DFT-r2SCAN gives NaHg$_6$In (Cmmm) an interband part of Im ε(ω) at a photon energy of 3 eV of 11 and an interband part of Im ε(ω) at a photon energy of 5 eV of 2.1.
DFT-r2SCAN predicts that Lu$_5$Ni$_{19}$B$_6$ (P6/mmm) has a spectral reflectance R(λ) at 450 nm of 58 %, a spectral reflectance R(λ) at 550 nm of 61 %, a spectral reflectance R(λ) at 633 nm of 62 % and a spectral reflectance R(λ) at 650 nm of 62 %.
DFT-r2SCAN gives Ca$_2$PdAg (P4/mmm) a bandwidth of hyperbolic dispersion of 0.00 eV and a mean imaginary part of the interband dielectric function from 800 to 2500 nm of 26.
r2SCAN+U predicts that La$_5$FeRe$_3$O$_{16}$ (P-1) has an electron mass in a direction 10° away from the perpendicular to the b–c plane of 4.7 m_0, a m$_e$* at 18° from b of 9.2 m_0 and a m$_e$* at 16° from the ab-plane normal of 15 m_0.
DFT-HSE06 predicts that Cs3UF8 (P63mc) has a computed direct band gap of 3.82 eV.
DFT-r2SCAN gives MnInSn2S5 (P21) an avg. spin mag. moment per Mn (own + induced) of 3.85 Bohr magnetons.
DFT-r2SCAN predicts that Ca2Rh2Zn3 (C2/m) has a density of states at the Fermi level of 0.42 per eV per atom.
DFT-HSE06 predicts that BSeF (Pm) has a computed band gap E$_g$ of 4.38 eV.